| Formula | Theory | Bulk resistivity × MFP, c direction [10⁻¹⁶ Ω m²] |
|---|---|---|
| hcp Os | PBEsol | 4.312 |